Calculated properties

With r²SCAN, we obtain for LaRh2B (lanthanum rhodium boride) in No. 180 a ⟨V_Bader⟩(La) of 19.6 Å³, a ⟨V_Bader⟩(Rh) of 18.8 Å³ and a ⟨V_Bader⟩(B) of 9.2 Å³.
With r²SCAN, we obtain for β-V2N in P-31m a ⟨V_Bader⟩(V) of 10.8 Å³ and a ⟨V_Bader⟩(N) of 9.5 Å³.
Calculations on C4H14N2O10S2V in P-1 with r²SCAN+U+rVV10 yield a ⟨V_Bader⟩(N) of 10.2 Å³, a ⟨V_Bader⟩(H) of 4.3 Å³, a ⟨V_Bader⟩(V) of 7.5 Å³, a ⟨V_Bader⟩(C) of 7.8 Å³, a ⟨V_Bader⟩(O) of 16.4 Å³ and a ⟨V_Bader⟩(S) of 3.5 Å³.
Calculations on Hf2IrPt5 intermetallic in No. 55 with r²SCAN yield a ⟨V_Bader⟩(Hf) of 11.3 Å³, a ⟨V_Bader⟩(Ir) of 17.3 Å³ and a ⟨V_Bader⟩(Pt) of 17.5 Å³.
Calculations on Pd6SnAs (palladium tin arsenide) in No. 123 with r²SCAN yield a ⟨V_Bader⟩(Pd) of 15.6 Å³, a ⟨V_Bader⟩(Sn) of 15.4 Å³ and a ⟨V_Bader⟩(As) of 15.6 Å³.
With r²SCAN+rVV10, we obtain for RbCdBr2F in P21/m a ⟨V_Bader⟩(Rb) of 27.6 Å³, a ⟨V_Bader⟩(Cd) of 16.7 Å³, a ⟨V_Bader⟩(Br) of 36.9 Å³ and a ⟨V_Bader⟩(F) of 17.1 Å³.
Calculations on Ba2Ag3InGa4 in P-4m2 with r²SCAN yield a ⟨V_Bader⟩(Ba) of 26.9 Å³, a ⟨V_Bader⟩(Ag) of 24.6 Å³, a ⟨V_Bader⟩(In) of 25.3 Å³ and a ⟨V_Bader⟩(Ga) of 21.7 Å³.
Calculations on K3Y3PuSe8 in R-3m with r²SCAN+rVV10 yield a ⟨V_Bader⟩(K) of 21.8 Å³, a ⟨V_Bader⟩(Y) of 15.2 Å³, a ⟨V_Bader⟩(Pu) of 20.1 Å³ and a ⟨V_Bader⟩(Se) of 39.5 Å³.
With r²SCAN, we obtain for NiCu intermetallic in No. 12 a ⟨V_Bader⟩(Ni) of 11.1 Å³ and a ⟨V_Bader⟩(Cu) of 10.8 Å³.
Calculations on TiPt7Ge2 (titanium platinum germanide) in No. 139 with r²SCAN yield a ⟨V_Bader⟩(Ti) of 8.8 Å³, a ⟨V_Bader⟩(Pt) of 18.4 Å³ and a ⟨V_Bader⟩(Ge) of 11.2 Å³.
Calculations on Gd2RuGa6 intermetallic in No. 225 with r²SCAN yield a ⟨V_Bader⟩(Gd) of 18.0 Å³, a ⟨V_Bader⟩(Ru) of 20.4 Å³ and a ⟨V_Bader⟩(Ga) of 18.5 Å³.
Calculations on FrNa2NbO4 (francium sodium niobium oxide) in No. 121 with r²SCAN yield a ⟨V_Bader⟩(Fr) of 37.0 Å³, a ⟨V_Bader⟩(Na) of 9.7 Å³, a ⟨V_Bader⟩(Nb) of 12.0 Å³ and a ⟨V_Bader⟩(O) of 19.9 Å³.